First-principles data

Calculations on C on O's site next to Ga on Zr's site in monoclinic ZrO2 in P21/c (charge +2, at a 3-fold site of O, C1 symmetry) with PBEsol at r2SCAN's lattice yield a mean distance from C to 2 O neighbours (for the defect's C) of 1.334 Å. Calculations on a C–Ta defect pair (CO–TaHf) in HfO₂ in Pca2₁, orthorhombic (charge +3, at a 3-fold site of O, C1 symmetry) with r2SCAN meta-GGA yield a mean distance from C to 2 O neighbours (for the defect's C) of 1.501 Å and a net spin moment of 0 μB.